Formula; Symmetry; Method; Result; experiment
CaAu2Al; Pnma, #62; DFT-r2SCAN; "theoretical density 9.36 g/cm³; formation energy with respect to competing phases 7 meV atom⁻¹; E_coh 3.87 eV per atom; N(EF) 0.32 per eV per atom"; -
dolomite CaMg(CO3)2; R-3, #148; DFT-r2SCAN; "theoretical density 2.88 g/cm³; formation energy with respect to competing phases -6 meV atom⁻¹; E_coh 5.93 eV per atom"; density = 2.85 g/cm³ (dolomite, 298 K)
GaV3O9; C2/c; DFT-r2SCAN; "theoretical density 3.12 g/cm³; formation energy with respect to competing phases 5 meV atom⁻¹; E_coh 5.67 eV per atom"; -
LaYIn6; P4/mmm, #123; DFT-r2SCAN; "theoretical density 7.38 g/cm³; formation energy with respect to competing phases 3 meV atom⁻¹; N(EF) 0.50 per eV per atom"; -